Calculations on cubic cadmium magnesium platinum antimonide (CdMgPtSb) (F4̄3m) with PBEsol (remark: without LO-TO splitting) yield a top optical phonon of 192 cm⁻¹.